DFT results

PET-OMat-S (machine-learned potential) gives β-NaFeO2-type MgSiN2 a ΔEf of -1.2 eV per atom.

DFT-r2SCAN gives chalcopyrite CdSnAs2 in I-42d, no. 122 a ΔEf of -0.2 eV per atom. In experiments on it, the formation enthalpy is -0.157 eV/atom.

r2SCAN+rVV10 gives a sheet of Br2 Cl2 Mn1 Ni1 in C2/m, no. 12 (number of layers: 1) (remark: doubtful: it includes the strain energy of another functional's geometry) a ΔEf of -1.2 eV per atom.

r2SCAN+D3(BJ) predicts that Ag7Au5In2Sn2 in I-42m (remark: doubtful: it includes the strain energy of another functional's geometry) has a ΔEf of -0.1 eV per atom.

r2SCAN+rVV10 predicts that TiOCl in Pmmn (remark: doubtful: it includes the strain energy of another functional's geometry) has a ΔEf of -2.6 eV per atom. Experimentally, TiOCl (Pmmn) has a formation enthalpy of -180 kcal/mol (298 K).

SCAN predicts that N2 Si1 Sr1 in P21/c, no. 14 (remark: doubtful: it includes the strain energy of another functional's geometry) has a ΔEf of -1.4 eV per atom.

DFT-r2SCAN predicts that Ge2 Ni1 Pd1 in Pmc21, no. 26 (remark: doubtful: it includes the strain energy of another functional's geometry) has a ΔEf of -0.3 eV per atom.

MACE-MPA-0 (machine-learned potential) gives CdZnGa4O8 in F-43m a ΔEf of -1.9 eV per atom.

DFT-PBE predicts that ilmenite NiTiO3 in R-3, no. 148 has a ΔEf of -2.1 eV per atom. Experimentally, it has a formation enthalpy of -1202.4 kJ/mol (298 K).

DFT-PBE gives CrTaO4 in Cmmm a ΔEf of -2.5 eV per atom.

PET-OMat-S (machine-learned potential) predicts that ordered Ge1.5Si1.5N4 in P31c, no. 159 has a ΔEf of -0.6 eV per atom.

PET-MAD-S 1.6 (machine-learned potential) predicts that Mo5 W2 in R-3m, no. 166 has a ΔEf of 0.0 eV per atom.